Simulation summary

When Ba-doped monoclinic HfO$_2$ (P21/c) with Ba on 6.25% of cation sites and charge-compensating vacancies on 3.12% of O sites (lattice-matched to the polar phase's (001) plane under -2% biaxial strain, own minimum-energy orientation, cation disorder from a single Hf$_{30}$Ba$_2$O$_{62}$ SQS) is calculated with r2SCAN+rVV10 (remark: the monoclinic phase is strongly distorted), the density ρ is 9.997 g/cm3 and the effective infrared-active mode frequency is 296 1/cm.
We ran r2SCAN+rVV10 on wurtzite ZnO alloyed with Ca at 25% of the cation sites ((0001) growth plane, -2% biaxial strain, disorder represented by a single quasi-random Zn$_{36}$Ca$_{12}$O$_{48}$ supercell) and found that its density ρ is 4.929 g/cm3, its effective polar phonon frequency perpendicular to the c axis is 399 1/cm and its effective polar phonon frequency parallel to c is 365 1/cm.
When tetragonal (P42/nmc) HfO2 with Sc on 3.12% of the cation sites and V on 3.12% of the cation sites (stress-free, one quasi-random Hf30ScVO64 cell) is calculated with r2SCAN+rVV10, the density ρ is 10.183 g/cm3.
When solid Sm(diglyme)(hfac)3 (disordered molecular crystal modeled as ordered, space group P21/c, 4 formula units in the primitive cell) is calculated with rev-vdW-DF2, the mass density is 2.024 g/cm3 and the lattice parameter along the unique axis is 15.537 Å.
We ran r2SCAN+rVV10 on Al-doped monoclinic Hf$_{0.25}$Zr$_{0.75}$O$_2$ (P21/c) with Al on 12.5% of cation sites and charge-compensating vacancies on 3.12% of O sites (no applied stress, one SQS realization with cell contents Zr$_{21}$Hf$_7$Al$_4$O$_{62}$) and found that its density ρ is 6.572 g/cm3 and its effective infrared-active mode frequency is 344 1/cm.
We ran r2SCAN+rVV10 on monoclinic (P21/c) ZrO2 with Nd on 6.25% of the cation sites and compensating vacancies on 1.56% of the O sites (clamped to the polar phase's (001) plane at 0% biaxial strain, in its own lowest orientation, one quasi-random Zr30Nd2O63 cell) and found that its density ρ is 5.937 g/cm3 and its effective infrared-active mode frequency is 338 1/cm.
When randomly placed Ag atoms on Ru sites in RuAl in Pm-3m (2.8 per 100 lattice sites, or 6% of the Ru sites) is calculated with PBEsol, the density ρ is 8.02 g/cm3 and the volume change relative to the perfect crystal with the same number of lattice sites (uncertainty at least 0.5 percentage points) is 0.8 %.
When polar orthorhombic HfO$_2$ (space group 29) with cation-site Be at 3.12% and compensating O vacancies on 1.56% of the O sublattice ((111) growth plane, -2% biaxial strain, disorder represented by a single quasi-random Hf$_{31}$BeO$_{63}$ supercell) is calculated with r2SCAN+rVV10, the density ρ is 10.526 g/cm3 and the effective infrared-active mode frequency is 326 1/cm.
When solid In(C9H16NO2)3 (C9H16NO2 has SMILES CCOCCN=C(C)C=C(C)[O-]) (hypothetical P21/c molecular crystal with 4 formula units in the primitive cell, packing taken from the Ga analog) is calculated with rev-vdW-DF2, the mass density is 1.362 g/cm3 and the lattice parameter along the unique axis is 8.659 Å.
When solid V(C13H19)2 (C13H19 has SMILES C=C(C)[CH-]C1=CCC2CC1C2(C)C) (crystal of discrete molecules, P212121, 8 f.u. per primitive cell) is calculated with rev-vdW-DF2, the mass density is 1.242 g/cm3, the shortest unit-cell edge is 12.014 Å, the second-shortest cell length is 14.930 Å and the longest cell axis length is 23.949 Å.
When solid Fe2(hmds)2(NHtBu)2 (molecular crystal, space group P21/c, 2 formula units per primitive cell, an ordered model of a disordered crystal) is calculated with rev-vdW-DF2 (remark: the crystal's bond lengths may be wrong, to judge by measurements), the mass density is 1.158 g/cm3 and the lattice parameter along the unique axis is 9.341 Å.
When Ca-Si co-doped wurtzite GaN with 8.33% Ca and 8.33% Si on the cation sites ((0001) growth plane, 0% biaxial strain, disorder represented by a single quasi-random Ga$_{40}$Ca$_4$Si$_4$N$_{48}$ supercell) is calculated with r2SCAN+rVV10, the density ρ is 5.587 g/cm3, the effective polar phonon frequency perpendicular to the c axis is 534 1/cm and the effective polar phonon frequency parallel to c is 517 1/cm.